Computed values

DFT-PBEsol predicts that tetragonal Hf₈CoPd₃ (P4/mmm, no. 123) has an atomic volume of 18.3 Å^3/atom.
DFT-HSE06 gives Ba4SiGe3 (Cm) (+1.6% uniaxial strain along [010]) a theoretical bandgap of 0.00 eV.
SevenNet-l3i5 (machine-learned potential) gives triclinic SrAu₂BiF₈ (P1̄, no. 2) (remark: without LO-TO splitting) an ω_max(Γ) of 447 cm-1.
DFT-HSE06 predicts that BaRhF6 (R-3m) has a highest spin magnetic moment among all atomic sites of 0.752 μ_B.
MACE-MPA-0 (machine-learned potential) gives orthorhombic PbAu₂GeO₄ (I222, no. 23) an atomic volume of 17.4 Å^3/atom.
DFT (LDA) gives hexagonal RhAl₃ (P6₃/mmc, no. 194) an average DOS within approximately ±0.2 eV of the Fermi level of 0.209 states/eV per atom.
DFT-r2SCAN predicts that Co3Ni (P63/mmc) (-1.6% uniaxial strain along [1-100]) has an average DOS within approximately ±0.2 eV of the Fermi level of 0.550 states/eV per atom, a spin polarization near the Fermi level of -55.45 % and a highest spin magnetic moment among all atomic sites of 1.844 μ_B.
DFT-r2SCAN gives tetragonal ordered Si₀.₁₂₅Ge₀.₈₇₅ (P4̄m2, no. 115) (at 4.5 GPa) a theoretical bandgap of 0.57 eV.